With r²SCAN+rVV10, we obtain for the reaction SH* → S* + H* (decomposition of an adsorbed fragment; the group's H moves to a surface Sb atom that is three or more bonds from its site, and its S atom bonds to a surface Sb atom that is bonded to its site) at two bonded surface atoms (Ga-SH and Sb-H) on otherwise clean GaSb(110) surface (1.58 nm² surface cell) (remark: this method missed its lab check on barriers) an E$_{act}$ of 1.86 eV and a reverse barrier height E$_{b}$,rev of 0.12 eV. With HSE06, we obtain for a Zn$_\text{Si}$-Ni$_\text{i}$ pair in c-silicon (charge -1, spin 1/2, about Cs symmetry, nucleus: Ni with 5 Si at 2.30 to 2.34 Å and 1 Zn at 2.38 Å, part of the defect and with the most spin) a Voronoi spin population of the atom of 0.390 electrons, a l = 0 projected spin population in the atom's PAW sphere of -0.001 electrons, a p contribution to the site's PAW-sphere spin magnetisation of -0.001 electrons and a d contribution to the site's PAW-sphere spin magnetisation of 0.415 electrons. Calculations on the etch step (*N)SiF3 + H(g) → *NH + SiF3(g) (H• breaking the last Si-N back bond, from the N side; once the site has reacted with 2 HF) on (0001)-oriented β-Si$_{3}$N$_{4}$ capped with F and NH at respective areal densities of 6.0 and 6.0 per nm² (1.50 nm² surface cell) with r²SCAN+rVV10 (remark: not checked against measurements) yield a ΣE(isolated products) − ΣE(isolated reactants) of 0.25 eV. With r²SCAN+rVV10, we obtain for the band of the antisymmetric C-H stretch of CH3 bonded to Si (2 modes per cell) at the reacting site before the step Cl* + SiMe3* → SiMe3Cl (earlier: SiMe3Cl dissociates at its bond to Cl) on pristine Mo(110) (cell area 1.1 nm²) (remark: such values missed their lab check in r2SCAN+rVV10) a harmonic freq. (intensity-weighted avg.) of 3084 cm⁻¹, a fundamental frequency in the Morse oscillator model of 2955 cm⁻¹ and a harmonic frequency with H replaced by D of 2280 cm⁻¹.